First-principles data

* W(110) + (2×1)-O(3-fold hollow) at θ = 1/2, reaction C4H9S* → C4H9* + S* at a full inhibitor layer of butanethiol (bound by BuSH → C4H9S* + ½ H2; 5.3 per nm²), 1.70 nm² cell: transition-state theory on rev-vdW-DF2//r2SCAN+rVV10 (remark: r2SCAN+rVV10 missed its lab check on layers' densities and losses; with estimated vibrations) log10 of the forward rate constant in s⁻¹ at 250 °C 5.0
* bare Rh(111), reaction Ru(tmm)(CO)3 → C7H5O3Ru* + H* (by C-H scission; Ru(tmm)(CO)3 = tricarbonyl(trimethylenemethane)ruthenium), 0.99 nm² cell, gas at 10 Pa: transition-state theory on rev-vdW-DF2//r2SCAN+rVV10 (remark: this method missed its lab check on sticking probabilities; its electronic state is in doubt; other bonds change too; r2SCAN+rVV10's magnetism here may be an artefact) log10 of the site-normalized net reaction rate in s⁻¹ at 150 °C, with competing channels neglected 4.2, log10 of the site-normalized net reaction rate in s⁻¹ at 250 °C, with competing channels neglected 4.2, log10 of the site-normalized net reaction rate in s⁻¹ at 350 °C, with competing channels neglected 4.1, log10 of the site-normalized net reaction rate in s⁻¹ at 450 °C, with competing channels neglected 4.1
* bare copper(111), reaction AlEt3 → AlEt2* + Et* (AlEt3 = triethylaluminium) at a full inhibitor layer of aniline (bound by aniline → C6H6N* + ½ H2; 5.4 per nm²), less one molecule per cell,, 1.48 nm² cell, gas at 10 Pa: transition-state theory on optB88-vdW//r2SCAN+rVV10 (remark: not checked against measurements; from a constrained structure, not a true saddle; the final products' energy is unknown; with estimated vibrations) log10 of the site-normalized net reaction rate in s⁻¹ at 150 °C, with competing channels neglected -34.0, log10 of the site-normalized net reaction rate in s⁻¹ at 250 °C, with competing channels neglected -27.8, log10 of the site-normalized net reaction rate in s⁻¹ at 350 °C, with competing channels neglected -23.6
* bare cobalt(0001), reaction [C4H7O]* + Ru(tmm)(CO)3 → [C4H7O]Ru(tmm)(CO)2* + CO (Ru(tmm)(CO)3 = tricarbonyl(trimethylenemethane)ruthenium) at a full inhibitor layer of butanal (bound by butanal → C4H7O* + ½ H2; 6.1 per nm²), less one molecule per cell,, 1.47 nm² cell: optB88-vdW//r2SCAN+rVV10 (remark: not checked against measurements; a structure isn't fully relaxed; from a constrained structure, not a true saddle; the reference layer relaxed to a lower form) ΔETS (vs. separated reactants) 3.43 eV, activation energy Ea referenced to the adsorbed state 3.93 eV
* bare cubic TaN(100), distorted, MoO2Cl2 adsorbed on a full inhibitor layer of pyridine (bound by pyridine → C5H4N* + ½ H2; 5.2 per nm²), 1.54 nm² cell: transition-state theory on rev-vdW-DF2//r2SCAN+rVV10 (remark: not checked against measurements; the adsorbed precursor is ionized, so this holds only at about one per cell; the ideal slab's distortion is peculiar to this cell; the reference layer relaxed to a lower form; with estimated vibrations) activation energy of non-dissociative desorption at 400 °C (Arrhenius) 0.88 eV, log10 of the molecular desorption rate constant in s⁻¹ at 250 °C 7.9, log10 of the molecular desorption rate constant in s⁻¹ at 400 °C 9.8, log10 of the molecular desorption rate constant in s⁻¹ at 550 °C 11.0
* 4H-SiC(0001), with one H on each top Si atom, reaction Si-H* + HfCp(NMe2)3 → Si-NMe2* + HfH(C5H5)(NMe2)2 (HfCp(NMe2)3 = (cyclopentadienyl)tris(dimethylamido)hafnium), 0.98 nm² cell, gas at 10 Pa: transition-state theory on HSE06-D3(BJ)//r2SCAN+rVV10 (remark: r2SCAN+rVV10 missed its lab check on sticking probabilities; on the hexagonally stacked one of this polytype's two terraces; with estimated vibrations) log10 of the forward rate constant from the adsorbed state (s⁻¹) at 250 °C -14.6
* aminated monoclinic HfO2(001), with 3.8 bridging NH2 and 3.8 bridging OH per nm², reaction N-H* + Ru(tmm)(CO)3 → N-Ru(CO)3(tmm·H)* (Ru(tmm)(CO)3 = tricarbonyl(trimethylenemethane)ruthenium), 1.06 nm² cell: optB88-vdW//r2SCAN+rVV10 (remark: r2SCAN+rVV10 missed its lab check on barriers; the slab has a lower form) ΔETS (vs. separated reactants) 0.89 eV
* unpassivated a-Al2O3 slab without adsorbates, bis(ethylcyclopentadienyl)ruthenium adsorbed on a full inhibitor layer of aniline (bound by aniline → C6H6N* + H*; 2.7 per nm²), less one molecule per cell,, 1.11 nm² cell: r2SCAN+rVV10 (remark: crowded by its periodic images; one patch of a glass that a learned potential made) nearest-neighbor distance from the molecule's H to surface Al 2.73 angstrom, height of the precursor Ru atom above the topmost heavy atom of the undisturbed layer -1.2 angstrom, net Bader charge of the adsorbed molecule -0.03 e
* bare Mo(110), reaction MoO2Cl2 → MoOCl2* + O* at a full inhibitor layer of pyridine (bound by pyridine → C5H4N* + ½ H2; 4.6 per nm²), 1.54 nm² cell: rev-vdW-DF2//r2SCAN+rVV10 (remark: not checked against measurements; other bonds change too; the inhibitors move aside, over an unknown barrier) ΔE, separated reactants → adsorbed products -2.80 eV
* clean TiC(100), reaction Ru(tmm)(CO)3 → C7H5O3Ru* + H* (by C-H scission; Ru(tmm)(CO)3 = tricarbonyl(trimethylenemethane)ruthenium), 1.21 nm² cell, gas at 10 Pa: transition-state theory on rev-vdW-DF2//r2SCAN+rVV10 (remark: this method missed its lab check on sticking probabilities; a lower, reacted state exists; with estimated vibrations) log10 of the forward rate constant from the adsorbed state (s⁻¹) at 250 °C -2.0
* bare Ta(110), reaction RuO4 → Ru* + O* + O* + O* + O* (in which further bonds part too), 1.23 nm² cell: rev-vdW-DF2//r2SCAN+rVV10 (remark: not checked against measurements; other bonds change too) ΔE, separated reactants → adsorbed products -15.48 eV
* amorphous SiO2 with 4.1×10¹⁴ OH/cm², GaCl3 adsorbed on a full inhibitor layer of (dimethylamino)trimethylsilane (bound by SiMe3(NMe2) + H* → SiC3H9* + C2H7N; 2.8 per nm²), less one molecule per cell,, 1.45 nm² cell: transition-state theory on r2SCAN+rVV10 (remark: not checked against measurements; one patch of a glass that a learned potential made; the slab has a lower form; with estimated vibrations) activation energy of non-dissociative desorption at 250 °C (Arrhenius) 1.12 eV, log10 of the desorption prefactor of the molecularly adsorbed species in s⁻¹ at 250 °C 17.9, log10 of the molecular desorption rate constant in s⁻¹ at 150 °C 4.5, log10 of the molecular desorption rate constant in s⁻¹ at 250 °C 7.1, log10 of the molecular desorption rate constant in s⁻¹ at 350 °C 8.8
* clean TiN(100), reaction [CH3O]* + Ru(tmm)(CO)3 → [CH3O]Ru(tmm)(CO)2* + CO (Ru(tmm)(CO)3 = tricarbonyl(trimethylenemethane)ruthenium) at a full inhibitor layer of trimethoxy(phenyl)silane (bound by SiPh(OMe)3 → SiC8H11O2* + CH3O*; 1.1 per nm²), 1.78 nm² cell: optB88-vdW//r2SCAN+rVV10 (remark: not checked against measurements) ΔE, separated reactants → adsorbed products -0.10 eV, energy of the separated products relative to the separated reactants 0.55 eV
* OH-terminated hexagonal La2O3(0001) at a coverage of 10.0 OH nm⁻², reaction O-H* + Hf(NMe2)4 → O-Hf(NMe2)3* + HNMe2 (Hf(NMe2)4 = tetrakis(dimethylamido)hafnium), 1.20 nm² cell: r2SCAN+rVV10 (remark: not checked against measurements; other bonds change too; the slab has a lower form; the surface has many forms, and lower ones may exist) ΔE, separated reactants → adsorbed products -2.34 eV, energy of the separated products relative to the separated reactants -2.01 eV, desorption energy E_des of the gas-phase product 0.33 eV
* Ru(0001) + (2×2)-O_hcp at θ = 1/4, reaction HfCl4 → HfCl3* + Cl* at a full inhibitor layer of aniline (bound by aniline → C6H6N* + ½ H2; 4.0 per nm²), less one molecule per cell,, 1.76 nm² cell: rev-vdW-DF2//r2SCAN+rVV10 (remark: not checked against measurements; from a constrained structure, not a true saddle) ΔETS (vs. separated reactants) -1.68 eV, activation energy Ea referenced to the adsorbed state 0.09 eV, ΔETS, inhibited minus uninhibited surface, each at its best site 0.22 eV
* wurtzite CoO(0001) with 5.7 bridging OH per nm² (a model of cobalt's native oxide), MoCl5 adsorbed on a full inhibitor layer of butylphosphonic acid (bound by BuPO3H2 → PC4H10O3* + H*; 2.8 per nm²), less one molecule per cell,, 1.40 nm² cell: transition-state theory on HSE06-D3(BJ)//r2SCAN+rVV10 (remark: not checked against measurements; its electronic state is in doubt; with estimated vibrations) activation energy of non-dissociative desorption at 400 °C (Arrhenius) 1.74 eV, log10 of the molecular desorption rate constant in s⁻¹ at 250 °C 0.9, log10 of the molecular desorption rate constant in s⁻¹ at 400 °C 4.7, log10 of the molecular desorption rate constant in s⁻¹ at 550 °C 7.0
* Si(100)-2×1 fully covered by H–Si–Si–NH2 dimers with the same orientation along the row, reaction N-H* + HfCl4 → N-HfCl3* + HCl at a full inhibitor layer of butanethiol (bound by BuSH + NH2* → C4H9S* + NH3; 3.4 per nm²), less one molecule per cell,, 1.18 nm² cell, gas at 10 Pa: transition-state theory on HSE06-D3(BJ)//r2SCAN+rVV10 (remark: not checked against measurements; from a constrained structure, not a true saddle; with estimated vibrations) Arrhenius Ea of the reaction from the adsorbed state at 250 °C 1.52 eV, log10 of the forward rate constant from the adsorbed state (s⁻¹) at 250 °C -0.4, common logarithm of the rate coefficient for the reverse process (per second) at 250 °C 10.5, log10 of the reactive sticking probability at 250 °C -3.1
* bare Pt(111) as against amorphous SiO2 with 4.1 × 10¹⁴ OH/cm², initial uptake of tetraisopropoxohafnium with no inhibitor, precursor at 10 Pa: transition-state theory on r2SCAN+rVV10 (no better than guessing on published processes) (remark: this method missed its lab check on sticking probabilities; first steps on ideal surfaces, not a film's selectivity; one patch of a glass that a learned potential made; the slab has a lower form; this approach missed its lab check on selectivity; uptake on Pt(111) may be too high) log10 of the uptake selectivity for Pt(111) over SiO2 (ratio of rates) at 150 °C 0.0, log10 of the uptake selectivity for Pt(111) over SiO2 (ratio of rates) at 250 °C 0.0, log10 of the uptake selectivity for Pt(111) over SiO2 (ratio of rates) at 350 °C 0.0
* β-Si3N4(0001) with a mixed termination of Si-H at 6.0 nm⁻² and NH at 6.0 nm⁻², tricarbonyl(trimethylenemethane)ruthenium adsorbed, 1.50 nm² cell, gas at 10 Pa: transition-state theory on ωB97M-V//r2SCAN+rVV10 (remark: not checked against measurements) log10(equilibrium coverage) of the molecularly adsorbed species at 250 °C, as a fraction of sites and with reactions neglected -8.2
* Si0.5Ge0.5(100)-(2×1), with one H on each dimer atom, reaction Ge-H* + MoF6 → Ge-MoF5* + HF, 1.22 nm² cell: rev-vdW-DF2//r2SCAN+rVV10 (remark: r2SCAN+rVV10 missed its lab check on barriers; a higher saddle may lie on the way; one random arrangement of the alloy; the path was followed in a higher electronic state) ΔETS (vs. separated reactants) 0.87 eV
* amorphous MoO3 with 4.1 OH per nm² (a model of molybdenum's native oxide), tetrakis(dimethylamido)hafnium adsorbed on a full inhibitor layer of 3-hexyne (bound by hexyne + H* → C6H11*; 2.7 per nm²), less one molecule per cell,, 1.46 nm² cell: optB88-vdW//r2SCAN+rVV10 (remark: not checked against measurements; one patch of a glass that a learned potential made) molecular ΔE_ads (negative for binding) -1.41 eV
* Ge(100) (2×1) reconstructed surface with every dimer atom capped by one H, reaction Ge-H* + B2H6 → Ge-B2H5* + H2, 1.28 nm² cell: optB88-vdW//r2SCAN+rVV10 (remark: r2SCAN+rVV10 missed its lab check on barriers; a higher saddle may lie on the way; other bonds change too; the saddle may be that of another motion) activation energy Ea referenced to the adsorbed state 1.32 eV, ΔETS (vs. separated reactants) 1.05 eV
* hydroxylated rutile SnO2(110), with 4.7 terminal OH and 4.7 bridging OH per nm², MoCl5 adsorbed, 1.29 nm² cell: transition-state theory on rev-vdW-DF2//r2SCAN+rVV10 (remark: not checked against measurements; includes a surface proton's move; sensitive to the slab's thickness) activation energy of non-dissociative desorption at 250 °C (Arrhenius) 1.60 eV, log10 of the molecular desorption rate constant in s⁻¹ at 150 °C -1.1, log10 of the molecular desorption rate constant in s⁻¹ at 250 °C 2.5, log10 of the molecular desorption rate constant in s⁻¹ at 350 °C 5.0, log10 of the molecular desorption rate constant in s⁻¹ at 450 °C 6.8